DFT results

tin dioxide (I4/m) by r²SCAN → electronic permittivity by r2SCAN 3.37; vs measured: SnO2 (rutile, P42/mnm): electronic permittivity = 4
Ba2ZnBi2 (Ibam) by r²SCAN → magnetic moment 0.00 μB per atom
YbBrF (P4/nmm) by r²SCAN+D4 → formation energy -3.18 eV per atom
BaSnCl6 (P6_3/m) by r²SCAN+rVV10 → density 3.30 g/cm³, energy above competing phases 32 meV/atom, cohesive energy 3.54 eV/atom